Calculated properties

Q: What does TASK give for a (001)-oriented CsO₃ surface (space group P2₁/c, monoclinic) (3.9 Å film) (remark: doubtful: the cells may differ in a second way, such as a distortion that only some of them made, so their differences needn't come from the stated change)?
A: The CBM depth below vacuum is 3.41 eV.

Q: What does DFT-r2SCAN give for a (101)-oriented Ti₅Te₄ surface (space group I4/m, tetragonal) (6.9 Å film)?
A: The density of electronic states g(E) within roughly 0.2 eV on either side of the Fermi level is 0.919 states/eV per atom.

Q: What does DFT-r2SCAN give for La₃Si₂CO₉F₃ (space group Amm2, orthorhombic)?
A: The CBM effective mass is 0.73 mₑ.

Task: estimate the r²SCAN+SOC result for a neutral Si-on-C antisite (site 2 of 4) in Ti3Ta4SiC4 (space group P3m1) (48-atom cell, from the pure elements) (remark: doubtful: it includes the strain energy of another functional's geometry).
Answer: formation enthalpy 4.19 eV

Q: What does DFT (LDA) give for Zr₄TiC₅ (space group R-3m, rhombohedral)?
A: The density of electronic states g(E) within roughly 0.4 eV on either side of the Fermi level is 0.173 states/eV per atom.

Q: What does DFT-PBEsol give for a (101)-oriented Nb₄CrSi₃ surface (space group I4/mcm, tetragonal) (10.9 Å film)?
A: The mean nearest-neighbour distance is 2.506 angstrom, the distance between the top and bottom atomic planes of the slab is 9.690 angstrom and the minimum nearest-neighbour distance is 2.224 angstrom.

Q: What does DFT-r2SCAN give for a (001)-oriented La₂PdIn₂ surface (space group C2/m, monoclinic) (11.3 Å film)?
A: The density of electronic states g(E) within roughly 0.2 eV on either side of the Fermi level is 0.901 states/eV per atom.

Q: What does DFT-HSE06 give for a phosphorus-on-selenium substitution (P_Se) (site 1 of 2) in a sheet of ZrSe₂I₂ (1 in 12)?
A: The CBM depth below vacuum is 4.80 eV.

Task: estimate the DFT-PBEsol result for La₃Pd₂Sn₄ (space group C2/m, monoclinic).
Answer: calculated bandgap 0.00 eV

Q: What does DFT-PBEsol give for Bi substituting for Al in NiAs-type AlP (space group P63/mmc) (1 in 24)?
A: The density of electronic states g(E) within roughly 0.4 eV on either side of the Fermi level is 0.207 states/eV per atom.

Q: What does DFT-HSE06 give for the (010) surface of LaCo2Ga5 (space group Immm) (6.8 Å film)?
A: The calculated bandgap is 0.00 eV.

Q: What does r²SCAN+SOC give for Hf5N4 (space group I4/m)?
A: The density of electronic states g(E) within roughly 0.2 eV on either side of the Fermi level is 0.414 states/eV per atom.